Formula; Space group; System; Theory; Remark; Result
YZnPS; -; As at the S position (As_S) in a sheet, sublattice concentration 1/8; r2SCAN+D3(BJ)-ATM; doubtful; electron affinity χ 5.9 eV
InSbS; Cm, No. 8; -; r2SCAN+D3(BJ); -; ΔE_f -0.5 eV per atom
CeSi (cerium monosilicide); Pnma, No. 62; (0 1 0) face, film 3.8 angstroms in thickness; r2SCAN+SOC; -; "largest single-site spin moment (m_max) 0.992 μ_B; maximum absolute local orbital moment 0.205 μ_B"
FePt2Au; -; (11-20) thin film, ca. 8 Å thick, outermost gold exchanged for silver; r²SCAN; -; "mean density of states in a window of roughly ±0.2 eV centred on E_F 0.592 states/eV per atom; spin polarization P close to the Fermi level -52.59 %; largest single-site spin moment (m_max) 3.386 μ_B"